First-principles data

At the r2SCAN+SOC level, the (10-10) facet of hexagonal WB4 (No. 194) (10.2 Å film) (remark: doubtful: it includes the strain energy of another functional's geometry) shows a surface energy γ of 2.94 J/m2.
According to GGA-PBEsol, the (11-20) facet of hexagonal Sc4GaGeC2 (No. 187) (4.9 Å film) has a surface energy γ of 1.59 J/m2.
According to MACE-MPA-0 (machine-learned potential), the (10-10) surface of CsKNa2Te2 (P-3m1) (13.9 Å film) has a surface energy γ of 0.43 J/m2.
According to r²SCAN, the (001) facet of β-FeB (4.0 Å film) (remark: doubtful: it includes the strain energy of another functional's geometry) has a surface energy γ of 2.45 J/m2.
According to GGA-PBEsol, the (101) facet of tetragonal Y5Sc4Rh4 (No. 87) (11.8 Å film) has a surface energy γ of 1.18 J/m2.
At the r2SCAN+D3(BJ)-ATM level, the (010) surface of Li3TaO4 (C2/m) (4.6 Å film) shows a surface energy γ of 2.25 J/m2.
According to PET-OMAD-S (machine-learned potential), the (100) facet of orthorhombic Ti3Ta (No. 44) (5.6 Å film) has a surface energy γ of 2.10 J/m2.
At the r²SCAN level, the (101) facet of tetragonal Mg4AgGa5 (No. 123) (8.9 Å film) (remark: doubtful: the cells may differ in a second way, such as a distortion that only some of them made, so their differences needn't come from the stated change) shows a surface energy γ of 0.77 J/m2.
According to HSE, the (100) facet of tetragonal LiCdPSe4 (No. 82) (12.4 Å film) has a surface energy γ of 0.21 J/m2.
At the GGA-PBEsol level, the (100) facet of tetragonal CaPd2GaGe (No. 129) (4.2 Å film) shows a surface energy γ of 1.08 J/m2.
At the r2SCAN+rVV10 level, the (100) facet of monoclinic Fe2Pt2PdNi2 (No. 12) (8.1 Å film) (remark: doubtful: it includes the strain energy of another functional's geometry) shows a surface energy γ of 2.56 J/m2.
At the HSE12 level, the (010) facet of monoclinic InAl4As3Sb2 (No. 8) (6.3 Å film) (remark: doubtful: it includes the strain energy of another functional's geometry) shows a surface energy γ of 0.71 J/m2.
According to r2SCAN+rVV10, the (101) facet of tetragonal SrNi4In2 (No. 140) (5.5 Å film) (remark: doubtful: it includes the strain energy of another functional's geometry) has a surface energy γ of 1.34 J/m2.
At the GGA-PBEsol level, the (001) facet of monoclinic IrInO4 (No. 14) (13.1 Å film) shows a surface energy γ of 1.45 J/m2.
According to HSE, the (101) surface of Cu2ZnBr4 (I-42m) (10.0 Å film) has a surface energy γ of 0.07 J/m2.
At the r2SCAN+D4 level, the (001) surface of LiO2 (Pa-3) (4.8 Å film) (remark: doubtful: the cells may be in different spin or electronic states, so their differences needn't come from the stated change) shows a surface energy γ of 0.14 J/m2.
At the MEAM (force field) level, the (010) facet of monoclinic Pt5Cu7 (No. 12) (12.1 Å film) shows a surface energy γ of 1.66 J/m2.
According to r²SCAN, the (110) facet of monoclinic La3NTeSe (No. 11) (7.6 Å film) has a surface energy γ of 0.68 J/m2.
According to rMS-RPBEl, the (110) facet of tetragonal Hf4ZrRh (No. 123) (6.8 Å film) (remark: doubtful: it includes the strain energy of another functional's geometry) has a surface energy γ of 1.67 J/m2.
According to EAM (force field), the (001) facet of orthorhombic AgCu2Al (No. 59) (14.0 Å film) has a surface energy γ of 1.21 J/m2.
At the vdW-DF2 level, the (11-20) surface of hcp Sn (P63/mmc) (11.8 Å film) (remark: doubtful: it includes the strain energy of another functional's geometry) shows a surface energy γ of 0.28 J/m2. Experimentally, Sn (I41/amd) has a mean surface energy of 0.673 J/m² (at melting point, in vacuum, zero creep).
According to HSE, the (110) facet of tetragonal Sc3BiTe2 (No. 139) (11.7 Å film) (remark: doubtful: it includes the strain energy of another functional's geometry) has a surface energy γ of 0.30 J/m2.
At the PET-OMAD-S (machine-learned potential) level, the (11-20) facet of rhombohedral Sr2AuN (No. 166) (5.7 Å film) shows a surface energy γ of 0.78 J/m2.
At the GGA-PBEsol level, the (0001) facet of hexagonal TiCo3 (No. 194) (14.4 Å film) shows a surface energy γ of 2.62 J/m2.